Formula	Space group	Theory	Result
rock-salt NbC	-	r2SCAN meta-GGA	mean on site force constant (Nb) 204 N/m; mean on site force constant (C) 230 N/m
orthorhombic Na$_{3}$MoO$_{3}$N	Pmn2$_{1}$	r2SCAN meta-GGA	formation energy -1.72 eV/atom